Simulation summary

* galena (PbS) (Fm-3m), +3% uniaxial strain along [110]: DFT-LDA lowest zone-center optical phonon frequency (negative if imaginary) 68.50 cm^-1
* Fe-Co-Pt compound FeCo$_2$Pt (P4/mmm): EAM (force field) cell volume per atom 11.9 Å³/atom
* barium zinc gallium germanide (BaZn$_2$GaGe) (I$\bar{4}$m2): LDA+SOC density of states within about 0.2 eV of the Fermi energy 0.419 states/eV per atom
* Sc-Mn-Cu-Pt compound ScMnCuPt (F$\bar{4}$3m): MS2 net spin moment 1.08 μB per atom
* ordered Mg$_{0.2}$Hg$_{0.8}$Te (I$\bar{4}$m2): r²SCAN formation energy per atom -0.36 eV/atom
* Cu-In compound Cu$_2$In (Cmcm): r²SCAN longest In bond length in the first coordination shell 3.427 Å
* ordered Mg$_{0.2}$Zn$_{0.8}$Se$_{0.2}$Te$_{0.8}$ (Imm2), [001] axis strained by +2.4%, remaining dimensions unchanged: GGA-PBEsol (remark: without LO-TO splitting) ω$_{max}$(Γ) 293 cm^-1
* Ga$_2$S$_2$Te (I4$_1$md), [100] axis strained by +3%, remaining dimensions unchanged: r²SCAN (remark: without LO-TO splitting) ω$_{max}$(Γ) 377 cm^-1
* KAlS2 (C2): vdW-DF3-opt2 cell volume per atom 29.1 Å³/atom
* GeBi2Se4 (R-3m), at 1.5 GPa: r2SCAN+rVV10 lattice constant a 4.060 Å, length of lattice vector c 38.38 Å, mass density 7.333 g/cm3, ⟨d$_{NN}$⟩ 2.820 Å, smallest first-neighbour distance of selenium 2.806 Å, longest Se bond length in the first coordination shell 3.058 Å
* InZn (Fd-3m): TM (remark: doubtful) mean Fermi speed 13.39 10⁵ m/s
* Ba-Pd-Ag compound BaPd$_2$Ag$_4$ (I4/mmm): SOGGA cell volume per atom 18.9 Å³/atom